Simulation summary

## A15 Ta3Ge (space group Pm-3n)
DFT-r2SCAN results
remark: without LO-TO splitting
highest zone-center phonon: 211 cm-1

## barium lead oxide BaPb<sub>3</sub>O<sub>4</sub> (space group I4mm, tetragonal)
DFT-PBEsol results
remark: doubtful: it relaxed to a cell whose proportions differ from the given one's by over 8%; without LO-TO splitting
highest zone-center phonon: 449 cm-1

## Ca<sub>2</sub>SCl<sub>2</sub> (space group P-3m1, trigonal)
rev-vdW-DF2 results
remark: without LO-TO splitting
highest zone-center phonon: 289 cm-1

## Lu2Ti2O7 (space group C2/m), -3% uniaxial strain along [001]
DFT-HSE06 results
remark: without LO-TO splitting
highest zone-center phonon: 882 cm-1

## Mg2SiGeSb4 (space group I-4)
SG4 results
remark: without LO-TO splitting
highest zone-center phonon: 337 cm-1

## SrCaF2 (space group R-3m)
DFT-PBEsol results
remark: without LO-TO splitting
highest zone-center phonon: 314 cm-1

## TiRhCuGa (space group F-43m), -2.4% biaxial strain in the (111) plane
DFT-PBEsol results
remark: without LO-TO splitting
highest zone-center phonon: 255 cm-1

## CdIn<sub>4</sub>P<sub>4</sub>Se (space group R3m, rhombohedral)
MACE-MPA-0 (machine-learned potential) results
remark: without LO-TO splitting
highest zone-center phonon: 319 cm-1

## Ta-Pt compound TaPt (space group Cmcm, orthorhombic), -3% biaxial strain in the (010) plane
PET-OMAD-S (machine-learned potential) results
remark: without LO-TO splitting
highest zone-center phonon: 217 cm-1

## SnPbGe<sub>3</sub>Si<sub>3</sub> (space group Pm, monoclinic), +2% biaxial strain in the (001) plane
DFT-PBEsol results
remark: without LO-TO splitting
highest zone-center phonon: 369 cm-1

## AuSiAs (space group R3m, rhombohedral), -1.5% uniaxial strain along [11-20]
DFT-PBEsol results
remark: without LO-TO splitting
highest zone-center phonon: 488 cm-1

## indium selenide InSe (space group C2/m, monoclinic), -4.5% uniaxial strain along [001]
vdW-DF2 results
remark: without LO-TO splitting
highest zone-center phonon: 187 cm-1
lab value: unstrained InSe (γ (3R), R3m): highest zone-centre phonon 225 cm⁻¹ (single crystal, A1 nonpolar mode, Raman scattering)